Simulation summary

formula	case	method	result
the gas-phase reaction ZnH(NMe2) → Zn + HNMe2	-	PBE0-D3(BJ)	magnitude of the transition state's imaginary frequency 1069 cm-1; Zn-H distance in the transition state (breaking bond) 1.625 Å; Zn-N distance in the transition state (breaking bond) 2.021 Å; N-H distance in the transition state (forming bond) 1.816 Å
gas-phase reaction SiMe2Cl2 + NH3 → SiMe2Cl(NH2) + HCl	-	PBE0-D3(BJ)	magnitude of the transition state's imaginary frequency 131 cm-1; N-H distance in the transition state (breaking bond) 1.072 Å; Si-Cl distance in the transition state (breaking bond) 2.903 Å; Cl-H distance in the transition state (forming bond) 1.887 Å; Si-N distance in the transition state (forming bond) 1.862 Å
gas-phase reaction Co(MeCp)(CO)2 + NH3 → Co(NH2)(CO)2 + MeCpH	-	PBE0-D3(BJ)	magnitude of the transition state's imaginary frequency 446 cm-1; N-H distance in the transition state (breaking bond) 1.603 Å; Co-C distance in the transition state (breaking bond) 3.168 Å; C-H distance in the transition state (forming bond) 1.194 Å; Co-N distance in the transition state (forming bond) 1.905 Å
gas-phase reaction Ta(OtBu)5 → Ta(OH)(OtBu)4 + Me2C=CH2	-	ωB97M-V	magnitude of the transition state's imaginary frequency 236 cm-1; C-H distance in the transition state (breaking bond) 1.144 Å; O-C distance in the transition state (breaking bond) 2.856 Å; O-H distance in the transition state (forming bond) 1.754 Å
gas-phase reaction Ir(Me-amd)(cod) + NH3 → Ir(NH2)(cod) + HMe-amd	Me-amd: N,N'-dimethylacetamidinato, cod: 1,5-cyclooctadiene	PBE0-D3(BJ)	magnitude of the transition state's imaginary frequency 1015 cm-1; N-H distance in the transition state (breaking bond) 1.270 Å; Ir-N distance in the transition state (breaking bond) 3.238 Å; N-H distance in the transition state (forming bond) 1.279 Å; Ir-N distance in the transition state (forming bond) 2.074 Å
gas-phase reaction InEtCl2 → InHCl2 + C2H4	-	PBE0-D3(BJ)	magnitude of the transition state's imaginary frequency 974 cm-1; C-H distance in the transition state (breaking bond) 1.687 Å; In-C distance in the transition state (breaking bond) 2.286 Å; In-H distance in the transition state (forming bond) 1.859 Å
the gas-phase reaction BCl2(NHtBu) → BCl2(NH2) + Me2C=CH2	-	PBE0-D3(BJ)	magnitude of the transition state's imaginary frequency 1241 cm-1; C-H distance in the transition state (breaking bond) 1.205 Å; N-C distance in the transition state (breaking bond) 2.448 Å; N-H distance in the transition state (forming bond) 1.669 Å
gas-phase reaction Mo(NtBu)2(NMe2)2 + HF → Mo(NtBu)2F(NMe2) + HNMe2	-	PBE0-D3(BJ)	magnitude of the transition state's imaginary frequency 419 cm-1; F-H distance in the transition state (breaking bond) 1.175 Å; Mo-N distance in the transition state (breaking bond) 2.125 Å; N-H distance in the transition state (forming bond) 1.232 Å; Mo-F distance in the transition state (forming bond) 2.628 Å
gas-phase reaction CH2CCHC(CH2)OH → CH2CCCCH2 + H2O	-	PBE0-D3(BJ)	magnitude of the transition state's imaginary frequency 584 cm-1; C-H distance in the transition state (breaking bond) 1.755 Å; C-O distance in the transition state (breaking bond) 1.594 Å; O-H distance in the transition state (forming bond) 1.05 Å
the gas-phase reaction AsEt3 + H2O → AsEt2(OH) + C2H6	-	PBE0-D3(BJ)	magnitude of the transition state's imaginary frequency 1428 cm-1; O-H distance in the transition state (breaking bond) 1.319 Å; As-C distance in the transition state (breaking bond) 2.521 Å; C-H distance in the transition state (forming bond) 1.305 Å; As-O distance in the transition state (forming bond) 2.222 Å
gas-phase reaction BH3 → BH + H2	-	ωB97M-V	magnitude of the transition state's imaginary frequency 246 cm-1; shortest B-H distance in the transition state (breaking bond) 1.808 Å; longest B-H distance in the transition state (breaking bond) 2.023 Å; H-H distance in the transition state (forming bond) 0.77 Å
gas-phase reaction MoCp2H2 + NH3 → MoCpH2(NH2) + CpH	-	PBE0-D3(BJ)	magnitude of the transition state's imaginary frequency 1160 cm-1; N-H distance in the transition state (breaking bond) 1.409 Å; Mo-C distance in the transition state (breaking bond) 3.052 Å; C-H distance in the transition state (forming bond) 1.287 Å; Mo-N distance in the transition state (forming bond) 2.122 Å
gas-phase reaction BeEt2 → BeHEt + C2H4	-	PBE0-D3(BJ)	magnitude of the transition state's imaginary frequency 504 cm-1; C-H distance in the transition state (breaking bond) 1.765 Å; Be-C distance in the transition state (breaking bond) 1.837 Å; Be-H distance in the transition state (forming bond) 1.398 Å
gas-phase reaction ZnF2 + H2S → ZnF(SH) + HF	-	PBE0-D3(BJ)	magnitude of the transition state's imaginary frequency 590 cm-1; S-H distance in the transition state (breaking bond) 1.505 Å; Zn-F distance in the transition state (breaking bond) 1.914 Å; F-H distance in the transition state (forming bond) 1.349 Å; Zn-S distance in the transition state (forming bond) 2.360 Å
gas-phase reaction SnH3(OEt) → SnH4 + MeCHO	-	PBE0-D3(BJ)	magnitude of the transition state's imaginary frequency 765 cm-1; C-H distance in the transition state (breaking bond) 1.420 Å; Sn-O distance in the transition state (breaking bond) 2.346 Å; Sn-H distance in the transition state (forming bond) 1.891 Å
gas-phase reaction cyclo[C(CH3)CH2CH2CH2CH2CH] → cyclo[C(CH3)CHCH2CH2CHCH] + H2	-	PBE0-D3(BJ)	magnitude of the transition state's imaginary frequency 1049 cm-1; shortest C-H distance in the transition state (breaking bond) 1.621 Å; longest C-H distance in the transition state (breaking bond) 1.636 Å; H-H distance in the transition state (forming bond) 0.907 Å